Computed values

r2SCAN+rVV10 gives V/AlN(101̄0) (single adatom, bare surface) an adatom–N bond length (shortest) at the most stable site of 2.07 angstrom, a height h at the preferred adsorption site, above the top atom of the clean surface of 1.52 angstrom, an atoms-in-molecules (AIM) charge at the lowest-energy site of 0.58 e and an abs(μ_spin) on the adatom (Hirshfeld, lowest site) of 2.83 Bohr magnetons.
rev-vdW-DF2 predicts that an adsorbed In monomer on the clean (001) surface of beta-Mo₂N has a closest N separation at the diffusion saddle point (lowest-barrier hop) of 2.59 angstrom, a zTS − z_top(clean) for the lowest-barrier hop of 2.13 angstrom, a QTAIM (Bader) charge at the saddle point of the lowest-barrier hop of 0.18 e and a size of the adatom's Hirshfeld spin moment at the activated state of the easiest hop of 0.00 Bohr magnetons.
rev-vdW-DF2 predicts that a single Sn adatom on θ-TaN(0001), with a full layer of NH in the places of the next N (remark: an idealized termination) has an adatom–N bond length (shortest) at the most stable site of 2.19 angstrom, a height h at the preferred adsorption site, above the top atom of the clean surface of 0.56 angstrom, an atoms-in-molecules (AIM) charge at the lowest-energy site of 1.11 e and an abs(μ_spin) on the adatom (Hirshfeld, lowest site) of 0.00 Bohr magnetons.
r2SCAN+rVV10 gives Sb/GaN(101̄0) (single adatom, bare surface) a closest N separation at the diffusion saddle point (lowest-barrier hop) of 2.39 angstrom, a zTS − z_top(clean) for the lowest-barrier hop of 1.78 angstrom, a QTAIM (Bader) charge at the saddle point of the lowest-barrier hop of 0.46 e and a size of the adatom's Hirshfeld spin moment at the activated state of the easiest hop of 0.21 Bohr magnetons.
r2SCAN+rVV10 gives Ir/ZrN(100) (single adatom, bare surface) (remark: the program warned about an electronic state) an adatom–N bond length (shortest) at the most stable site of 2.02 angstrom, a height h at the preferred adsorption site, above the top atom of the clean surface of 1.72 angstrom, an atoms-in-molecules (AIM) charge at the lowest-energy site of -1.02 e and an abs(μ_spin) on the adatom (Hirshfeld, lowest site) of 0.93 Bohr magnetons.